DFT results

[r2SCAN shifted to the HSE06 gap] KIO3 (space group R3c): refractive index at 589 nm (across c) = 1.99, refractive index at 589 nm (along c) = 1.77 [experiment: KIO3 (triclinic, P1): refractive index = 1.832 (single crystal, at 500 nm, greatest principal value), refractive index = 1.8317 (single crystal, at 589 nm, middle principal value, 298 K)]
[r2SCAN+rVV10 shifted to the HSE06 gap] Cs₃AcV₂S₈ (space group P3̄m1): refractive index at 589 nm (across c) = 2.67, refractive index at 589 nm (along c) = 2.64
[r2SCAN shifted to the HSE06 gap] TbDyO₂(CN₂) (space group P3m1): refractive index at 589 nm (across c) = 1.87, refractive index at 589 nm (along c) = 2.22
[r2SCAN shifted to the HSE06 gap + spin-orbit coupling] CaAtF (space group P4/nmm): refractive index at 589 nm (across c) = 2.24, refractive index at 589 nm (along c) = 2.07